{"compound": "YAuIn₅ intermetallic", "space_group": "P4/mmm", "method": "r2SCAN+SOC", "formation energy from the elements [eV per atom]": -0.4}
{"compound": "beta-cristobalite AlPO₄", "method": "PBEsol", "formation energy from the elements [eV per atom]": -2.7, "measured": "AlPO4 (phase not stated): formation enthalpy -1733.8 kJ/mol (single crystal, 298 K)"}
{"compound": "InGa5PAs5", "space_group": "P3m1", "method": "PET-MAD-S 1.6 (machine-learned potential)", "formation energy from the elements [eV per atom]": -0.4}
{"compound": "ordered BiSbS₁.₅Se₁.₅", "space_group": "R3m", "method": "LDA", "remark": "doubtful: it includes the strain energy of another functional's geometry", "formation energy from the elements [eV per atom]": -0.3}